Calculated properties

Task: estimate the ωB97M-V/SMD//B3LYP-D4 with no outer waters result for [Bi(NH3)3(H2O)5]3+ (solvent: water) (distorted dodecahedral, singlet).
Answer: HOMO energy -10.824 eV, ε_LUMO (orbital may be diffuse) 0.431 eV, solvation energy ΔE_solv in implicit solvent -1780.3 kJ mol⁻¹ and dipole moment μ about the centre of mass 10.86 D

Q: What does ωB97M-V/SMD//B3LYP-D4 with no outer waters give for [Hf(C2H3O2)2(OH)4]2− in water (distorted pentagonal bipyramidal, singlet, ligand bound by 3 carboxyl O; ligand, in any protonation state: acetate)?
A: The HOMO energy is -9.858 eV, the ε_LUMO (orbital may be diffuse) is 0.928 eV, the solvation energy ΔE_solv in implicit solvent is -843.2 kJ mol⁻¹ and the dipole moment μ about the centre of mass is 10.15 D.